compound & functional & shortest distance across [Å] & interface dipole [eV] \\
\hline
cubic ScAl3(111)/orthorhombic Al4CO4(110) interface & r²SCAN+rVV10 & 1.80 & -0.03 \\
cubic Cu3Au(110)/tetragonal CsAuCl3(112) interface & r²SCAN+rVV10 & 2.30 & -1.17 \\
cubic FeNi3(111)/orthorhombic Si2N2O(010) interface & r²SCAN+rVV10 & 2.03 & -0.19 \\
fcc Pt(110)/monoclinic VS4(11-1) interface & r²SCAN+rVV10 & 2.19 & 0.68 \\